Calculated properties

1. Ac2RhTl4In4 (P4/mmm, tetragonal): DFT-r2SCAN magnetic moment 0.0 μ_B/atom
2. Mo3Se2S4 (Cmcm, orthorhombic): r²SCAN+rVV10 calculated density 5.58 g/cm3, ΔE vs. competing phases 0 meV per atom, atomisation energy per atom 4.88 eV per atom
3. KSnCl3 (Pnma): r²SCAN+rVV10 magnetic moment 0.0 μ_B/atom
4. magnesite (MgCO3) (R-3c): DFT-HSE06 magnetic moment 0.0 μ_B/atom
5. KCaICl2 (Cmcm, orthorhombic): a fit to the RPA's screening (on r²SCAN's bands) range-separation parameter μ 1.24 Å⁻¹
6. AlReO4 (C2/m): DFT-r2SCAN calculated density 7.90 g/cm3, ΔE vs. competing phases 2 meV per atom, atomisation energy per atom 6.13 eV per atom, total DOS at the Fermi energy 0.17 per eV per atom
7. NaCo2AuO4 (P-3m1): r²SCAN+U E_f -1.2 eV per atom
8. Rb2MgGeBr6 (Pc, monoclinic): DFT-HSE06 calculated band gap 2.7 eV
9. NaRh2As2 (I4/mmm, tetragonal): DFT-r2SCAN V/N 19 Å³ per atom
10. Ti2Hg2C (P-3m1, trigonal): anisotropic Eliashberg theory in PBEsol superconducting critical temperature T_c (anisotropic Migdal–Eliashberg) 0.0 K
11. RbIO3 (R3m, rhombohedral): DFT-HSE06 optical dielectric constant 3.00, lowest zone-center optical phonon frequency 69 cm^-1, frequency of the highest optical mode at the Γ point (LO–TO splitting included) 837 cm^-1
12. K2CoPt3Te6 (P-3m1, trigonal): r²SCAN+rVV10, from the optical spectrum Drude plasma energy ħω_p 1.35 eV